Calculated properties

1. WMoCr2C2 (Pm): SevenNet-l3i5 (machine-learned potential) bulk modulus 282 GPa
2. NiAgCu3 (Cm): MACE-MPA-0 (machine-learned potential) bulk modulus 128 GPa